Compound & Case & Functional & Remark & ¹²⁵Te isotropic hyperfine coupling constant A$_{iso}$ [MHz] & Anisotropic ¹²⁵Te hyperfine constant b (A∥ = a + 2b) [MHz] \\
\hline
β-Ga$_2$O$_3$ & O-site Te, charge +1, spin 1/2, on the O site with 3 Ga at a mean 1.91 Å, about Cs symmetry, nucleus: Te with 4 Ga at 2.51 to 3.11 Å and 2 O at 2.74 Å, part of the defect and with the most spin & hybrid DFT (HSE06) & this charge is never the stable one; the isotropic part lacks core polarization; in a test radical the isotropic part was over 25% off the all-electron value & -541 & -826 \\
diamond cubic Si & Se–Te defect pair (Se$_{\mathrm{Si}}$–Te$_{\mathrm{Si}}$), charge +1, spin 1/2, about C3v symmetry, nucleus: Te with 3 Si at 2.57 Å, part of the defect, 4.08 Å from the atom with the most spin & r2SCAN on HSE06 geometries & probably depends on the cell's size; sensitive to the k-mesh; the isotropic part lacks core polarization; in a test radical the isotropic part was over 25% off the all-electron value & -452 & -6.93 \\